Simulation summary

The reaction O-H* + HfCp(OMe)3 → O-Hf(OMe)3* + CpH (HfCp(OMe)3 = (cyclopentadienyl)trimethoxohafnium) at a full inhibitor layer of (dimethylamino)trimethylsilane (bound by SiMe3(NMe2) + H* → SiC3H9* + C2H7N; 2.5 per nm²) on amorphous HfO2 with 6.7 OH/nm² (surface cell area 1.19 nm², p = 10 Pa) was studied in transition-state theory on ωB97M-V//r2SCAN+rVV10 (remark: not checked against measurements; one patch of a glass that a learned potential made; with estimated vibrations), where its log10 of the net rate per site in s⁻¹ at 150 °C, for this reaction in the absence of competing ones equals -19.6, its log10 of the net rate per site in s⁻¹ at 250 °C, for this reaction in the absence of competing ones equals -17.3 and its log10 of the net rate per site in s⁻¹ at 350 °C, for this reaction in the absence of competing ones equals -15.6.